DFT results

crystal; system; theory; remark; average interatomic distance in the bonds that stretch [Å]
amorphous SiO2 surface carrying 4.1 × 10¹⁴ OH/cm²; "band of the antisymmetric N-C stretch of CH3 bonded to N (mixed with the rock of CH3 bonded to N; one mode per cell) at the reacting site before the step O-H* + O-Hf(C5H5)(NMe2)2* → (O)2Hf(C5H5)(NMe2)* + HNMe2 (earlier: HfCp(NMe2)3 binds at O-H and loses NMe2 as HNMe2), 1.5 nm² cell"; rev-vdW-DF2; one small patch, and a learned potential made the glass; 1.459
H-terminated Si(100)-(2×1) (one H per dimer atom); band of the Si-H stretch of SiH bonded to Ru and three Si (one mode per cell) at the reacting site after the step Si-H* + RuCp2 → Si-Ru(C5H5)* + CpH, 1.2 nm² cell; DFT-PBEsol; the product may have lower forms; 1.529